We ran harmonic transition-state theory on r²SCAN+rVV10//rev-vdW-DF2 on the reaction SiHCl₂(a) → SiHCl(a) + Cl(a) on δ-Ni₂Si(100), Ni termination, b < a < c axis convention (remark: the same calculation in rev-vdW-DF2 missed its lab check on barriers) and found that its log₁₀ of the forward rate constant kf (s⁻¹) at 200 °C is 10.1, its log₁₀ of the forward rate constant kf (s⁻¹) at 300 °C is 10.5, its log₁₀ of the forward rate constant kf (s⁻¹) at 400 °C is 10.9 and its lg(k_rev/s⁻¹) at 300 °C, site-normalised, unit coverages is 9.9.

When lanthanum- and yttrium-doped Pca2_1 ZrO₂ with the two dopants on 3.12% and 3.12% of the cation sites respectively and 1.56% of the O sites vacant for charge compensation (zero stress, single Zr₃₀LaYO₆₃ SQS, homogeneous polarization switching via Pbcm, O ions crossing the cation planes) is calculated with r2SCAN (remark: not checked against measurements), the polarization reversal barrier is 134.7 meV per formula unit, the relative energy of the reversed state (initial state = 0, dopants not redistributed) is -3.3 meV per formula unit and the half the switched polarization along c is 66.7 μC/cm².

When the etch step *RhCl + *Cl → RhCl2(g) (the Rh is an adatom, and takes Cl from the terrace) on Rh(111) with 4.0 Cl/nm² on the terrace (cell area 0.99 nm²) is calculated with r²SCAN+rVV10 (remark: not checked against measurements; r2SCAN+rVV10's magnetism here may be an artefact), the reaction energy to the adsorbed products, before desorption is -0.26 eV and the E_rxn to the adsorbed product (lowest-energy configuration found) is -0.52 eV.

When a W atom (bonded to 6 F, and to O of the surface) of intact adsorbed WF6 on bare (0001) surface of α-Al₂O₃ (θ = 0.73 nm⁻²) is calculated with r²SCAN+rVV10 (remark: partly dissociated, with a bond stretched by over 18%; at best metastable, as a reacted form is lower; a bond of the surface opens), the distance from W to its nearest bonded F neighbour is 1.85 Å, the maximum bond distance r_max(W–F) is 2.22 Å, the W(adsorbate)-O(surface) bond distance is 1.86 Å and the z coordinate relative to the highest non-hydrogen atom of the slab without adsorbate is 2.4 Å.

When tetragonal (P42/nmc) HfO2 with La on 12.5% of the cation sites and Nb on 12.5% of the cation sites (stress-free, one quasi-random Hf24La4Nb4O64 cell) is calculated with PBEsol (remark: not checked against measurements), the smallest pseudocubic lattice constant is 5.129 Å, the middle pseudocubic lattice parameter is 5.140 Å and the long-axis lattice parameter of the pseudocubic cell is 5.201 Å.

We ran PBEsol on an ordered alloy with Ga substituting for 1 of 8 Al atoms in AlN (space group P6₃mc) (hexagonal wurtzite, P3m1-symmetric Al₇GaN₈ cell with no net charge, stretched along [0001], free of lateral and shear stress) (remark: not checked against measurements; earlier instabilities weren't tested) and found that its ideal strength in tension (first peak of the true stress vs. strain curve) is 39.8 GPa, its ε_eng at peak tensile stress is 15 % and its change in ideal tensile strength relative to the pure host is -3.1 %.

We ran B3LYP-D4/C-PCM on the third transition state in the aqueous cleavage of the Si-O bond of Si(OH)2-O in the ring Si(OH)2O(SiH2O)2 (a cluster model of strained SiO2) by water (helped by H3PO4) (3 further explicit waters, etchant at 1 mol/L, associative path; at this point: Si-O breaks and H transfer) and found that its interatomic distance r(Si-O) for the bond to the departing group is 1.963 Å and its magnitude of the imaginary vibrational frequency is 592 cm^-1.

When the gas-phase reaction W(NMe2)6 → WH(NMe2)5 + MeN=CH2 is calculated with transition-state theory on PBE0-D3(BJ) (remark: not checked against measurements), the lg(k∞/s⁻¹) at T = 200 °C is -13.5, the lg(k∞/s⁻¹) at T = 300 °C is -8.7 and the lg(k∞/s⁻¹) at T = 400 °C is -5.3.

We ran r2SCAN on a Ga atom (bonded to 4 O; 2.36 Å from the defect) at interstitial H (charge +1; as a hydroxyl; nearest metals Ga at 2.4 Å, Zn at 2.6 Å, Zn at 2.7 Å, Zn at 2.8 Å and Ga at 3.2 Å) in amorphous In-Ga-Zn oxide (In:Ga:Zn = 1:3:6) (remark: not checked against measurements; a learned potential made the glass; without the cell's charged background, about 0.2 eV higher per unit of positive charge; with the core hole its sign may differ) and found that its initial-state gallium 1s core-electron binding energy minus its mean value in the film without defects is 0.01 eV and its initial-state Ga 1s core-level shift (CLS) from the same atom's binding energy in the pristine structure is 0.28 eV.

When a Mg-for-Ti substitution (Mg(Ti)) in rutile TiO₂ (charge -1, spin 1/2, about Cs symmetry, nucleus: O with 3 Ti at 1.94 to 1.98 Å, 2.69 Å from the atom with the most spin, mean of 2 alike) is calculated with HSE06 (remark: this charge is never the stable one), the site-projected net spin of p character (PAW sphere) is 0.018 electrons.

We ran r²SCAN molecular dynamics on one impact of a neutral 25 eV He atom on bare W(100) (incident along the normal, on a line that passes 0.19 Å from W 1.5 Å below the top and 0.21 Å from W 4.7 Å below the top, slab at 0 K, depths below the host's highest atom, negative above it) (remark: one trajectory, not a mean) and found that its E_kin of the slab at 11.1 fs is 0.38 eV, its E_kin of the slab at 13.7 fs is 1.66 eV, its E_kin of the slab at 17.8 fs is 1.76 eV, its E_kin of the slab at 19.8 fs is 1.72 eV, its E_kin of the slab at 21.8 fs is 1.67 eV and its E_kin of the slab at 25.6 fs is 1.53 eV.

We ran LDA on r²SCAN+rVV10 geometries on a free-standing (1̄11) slab of monoclinic (P21/c) HfO₂ with 6 cation layers (clean surfaces, 1 Ca substituting for Hf and 1 O vacancy per 44 Å² cell, dopants in the surface cation layer) (remark: the same calculation in r2SCAN+rVV10 missed its lab check) and found that its segregation energy from the film's middle (negative if favorable) is -2.286 eV per Ca.